DFT results

Calculations on bunsenite (NiO) with r2SCAN+U yield a D$_{calc}$ of 6.78 g cm⁻³ and an E$_{compound}$ − E$_{competing}$ phases of -153 meV atom⁻¹. As measured, NiO (Fm-3m) has a density of 6.79 g/cm³ (298 K).
Calculations on rhombohedral RbNbO$_3$ [R3m] with r2SCAN meta-GGA yield a D$_{calc}$ of 5.48 g cm⁻³, an E$_{compound}$ − E$_{competing}$ phases of 28 meV atom⁻¹ and a cohesive energy (E$_{coh}$) of 5.84 eV/atom.
With r2SCAN+rVV10, we obtain for trigonal InNb$_6$S$_8$ [P-3] a D$_{calc}$ of 5.68 g cm⁻³, an E$_{compound}$ − E$_{competing}$ phases of -5 meV atom⁻¹, a cohesive energy (E$_{coh}$) of 5.77 eV/atom and a Fermi-level density of states of 0.19 per eV per atom.
With r2SCAN meta-GGA, we obtain for cubic CuAu$_3$ [Pm-3m] a D$_{calc}$ of 16.85 g cm⁻³, an E$_{compound}$ − E$_{competing}$ phases of 15 meV atom⁻¹, a cohesive energy (E$_{coh}$) of 3.53 eV/atom and a Fermi-level density of states of 0.25 per eV per atom.